DFT results

* a free-standing (101) film of 6 cation layers cut from tetragonal (P42/nmc) ZrO2, indexed on a 3.6 × 3.6 × 5.2 Å cell, bare, doped with 1 Nb for Zr and 1 N for O per 45 Å² cell, dopants in the outermost cation layer: one-shot HSE06 on r2SCAN+rVV10 orbitals and geometries (remark: the same calculation in r2SCAN+rVV10 missed its lab check) E$_{seg}$ relative to the middle of the film (negative means favorable) -0.298 eV per Nb